Calculated properties

| formula | space group | theory | remark | magnetic moment [μ_B/atom] |
|---|---|---|---|---|
| SrCO3 | #40 | DFT-PBE | - | 0.00 |
| MnCrF4 | P-1 | r2SCAN+U | the magnetic order is undecided | 0.67 |
| TlCdF3 | #62 | r2SCAN+rVV10 | - | 0.00 |
| Co2SeI2 | #119 | r2SCAN+rVV10 | - | 0.00 |